DFT results

When BaNi6Al12 [R-3m] is calculated with r2SCAN, the unscreened Drude plasma frequency ħω_p is 3.36 eV, the minimum Drude plasma frequency over polarization directions is 3.17 eV, the lowest bulk plasmon energy is 14.13 eV, the Q_LSP (−ε′/ε″) at 633 nm is 0.10, the solar absorptance αs (opaque) is 39 % and the light transmittance τv of a 10 nm layer is 19 %.